First-principles data

With v2-sregTM, we obtain for a (001) film of YSc2Te4 (about 13 Å thick (on the ordered crystal's own axes), with Se for the outermost Te) a density of states within about 0.2 eV of the Fermi energy of 0.567 states/eV per atom.

With SOGGA, we obtain for the (100) surface of La3NiCu3 in C2/m (10.0 Å film) a density of states within about 0.2 eV of the Fermi energy of 0.954 states/eV per atom.

Calculations on the (101) surface of Sr2PdGa10 in I4/mmm (4.3 Å film) with r2SCAN+rVV10 yield a density of states within about 0.2 eV of the Fermi energy of 0.457 states/eV per atom.

Calculations on a slab cut parallel to the (001) plane of Mg2YNi (about 12 Å thick (on the ordered crystal's own axes)) with r2SCAN meta-GGA yield a density of states within about 0.2 eV of the Fermi energy of 0.544 states/eV per atom.

With HSEsol, we obtain for a slab cut parallel to the (10-10) plane of Mg5Bi (about 8 Å thick ({11-20} on the underlying hexagonal axes)) a density of states within about 0.2 eV of the Fermi energy of 0.353 states/eV per atom.

Calculations on the (001) surface of MgIn8 in I4/mmm (9.8 Å film) with r2SCAN meta-GGA (remark: doubtful) yield a density of states within about 0.2 eV of the Fermi energy of 0.364 states/eV per atom.

Calculations on the (110) surface of Co2PtCu2 in Immm (4.2 Å film) with r2SCAN meta-GGA yield a density of states within about 0.2 eV of the Fermi energy of 0.564 states/eV per atom, a spin polarization near the Fermi level of -43.29 % and a largest single-site spin moment (m_max) of 2.095 Bohr magnetons.

With HSE06 hybrid DFT, we obtain for the (11-20) surface of FeCoNi2 in P-3m1 (7.4 Å film) (remark: doubtful: the run may have ended in a false, metastable or unconverged electronic or spin state) a density of states within about 0.2 eV of the Fermi energy of 0.211 states/eV per atom and a spin polarization near the Fermi level of 0.34 %.

With DFT (PBEsol), we obtain for the (11-20) surface of BaCa2Mg2In2 in R-3m (12.7 Å film) a density of states within about 0.2 eV of the Fermi energy of 0.869 states/eV per atom.

With HSE06 hybrid DFT, we obtain for CrB-type ZrSi a density of states within about 0.2 eV of the Fermi energy of 0.218 states/eV per atom and a Fermi velocity averaged over the Fermi surface of 5.701 10⁵ m/s.

Calculations on MgIrZn2 in I-4m2 with DFT-LDA yield a density of states within about 0.2 eV of the Fermi energy of 0.358 states/eV per atom and a Fermi velocity averaged over the Fermi surface of 6.572 10⁵ m/s.

Calculations on the (010) surface of Au6Ag5Sn in C2/m (8.7 Å film) with EV93 yield a density of states within about 0.2 eV of the Fermi energy of 0.317 states/eV per atom.

With mBEEF, we obtain for the (110) surface of Heusler TiRu2Si (18.9 Å film) a density of states within about 0.2 eV of the Fermi energy of 0.222 states/eV per atom.

Calculations on a (010) film of La3Bi7 (about 13 Å thick, with Sb for the outermost Bi) with rev-vdW-DF2 yield a density of states within about 0.2 eV of the Fermi energy of 0.493 states/eV per atom.

With r2SCAN meta-GGA, we obtain for an atomically thin sheet of NbReS4 in P-1 (2 layers) a density of states within about 0.2 eV of the Fermi energy of 0.269 states/eV per atom.

Calculations on the (110) surface of MnRh2Ga in Fm-3m (6.3 Å film) with DFT-LDA yield a density of states within about 0.2 eV of the Fermi energy of 0.836 states/eV per atom and a largest single-site spin moment (m_max) of 3.975 Bohr magnetons.

With DFT (PBEsol), we obtain for the (11-20) surface of Zr2S in P-3m1 (7.0 Å film) a density of states within about 0.2 eV of the Fermi energy of 1.151 states/eV per atom.

With BEEF-vdW, we obtain for the (110) surface of Fr3Bi in Fm-3m (6.6 Å film) (remark: doubtful) a density of states within about 0.2 eV of the Fermi energy of 1.058 states/eV per atom.

Calculations on a slab cut parallel to the (001) plane of La3Ag2Al4 (about 8 Å thick (on the ordered crystal's own axes), with In for the outermost Al) with DFT-LDA yield a density of states within about 0.2 eV of the Fermi energy of 0.576 states/eV per atom.

With r2SCAN meta-GGA, we obtain for the (110) surface of Pd8SnSb2 in C2/m (7.8 Å film) a density of states within about 0.2 eV of the Fermi energy of 0.522 states/eV per atom.

With v2-sregTM, we obtain for a slab cut parallel to the (100) plane of Sc2Zn2Sn (about 10 Å thick (on the ordered crystal's own axes), with Hf for the outermost Sc) a density of states within about 0.2 eV of the Fermi energy of 0.762 states/eV per atom.

Calculations on ZrPdAg in I4mm with DFT (PBEsol) yield a density of states within about 0.2 eV of the Fermi energy of 0.475 states/eV per atom and a Fermi velocity averaged over the Fermi surface of 4.466 10⁵ m/s.

With r2SCAN+rVV10, we obtain for the (110) surface of FePd3Cu in Cmcm (7.6 Å film) a density of states within about 0.2 eV of the Fermi energy of 0.523 states/eV per atom and a largest single-site spin moment (m_max) of 3.592 Bohr magnetons.

With HSE06 hybrid DFT, we obtain for the (110) surface of ThSi2-type YSi2 (5.5 Å film) a density of states within about 0.2 eV of the Fermi energy of 0.333 states/eV per atom.